First-principles data

[DFT-r2SCAN] monoclinic yttrium hafnium nitride Y2Hf2N3 in C2/m: theoretical energy band gap = 0.00 eV
[DFT-HSE06] Ag2SnTeS2 in Imm2: theoretical energy band gap = 0.94 eV
[DFT-HSE06] Ge3Te4 in Cmmm: theoretical energy band gap = 0.00 eV
[DFT-HSE06] TlPt2Se3 in P-3m1: theoretical energy band gap = 0.99 eV
[DFT-HSE06] orthorhombic K5AsS4Br2 in Amm2: theoretical energy band gap = 3.38 eV
[DFT-r2SCAN] Pb2In3Cl7 in Cmc21: theoretical energy band gap = 2.93 eV
[r2SCAN+rVV10] triclinic yttrium palladium fluoride YPdF6 in P-1: theoretical energy band gap = 1.06 eV
[DFT-HSE06] monoclinic CaNdMgTaO6 in Pc (remark: 4f levels left out): theoretical energy band gap = 6.01 eV
[DFT-HSE06] Sc2Si2O7 in P21/c: theoretical energy band gap = 6.67 eV
[DFT-r2SCAN] monoclinic barium rhodium silicide BaRh2Si9 in C2/c: theoretical energy band gap = 0.13 eV
[r2SCAN+D4] rhombohedral GeSe in R3m: theoretical energy band gap = 0.48 eV [experimental value: GeSe (orthorhombic): band gap 1.2 eV (approximate value)]
[DFT-HSE06] Na2HgGeTe4 in I-42m: theoretical energy band gap = 0.59 eV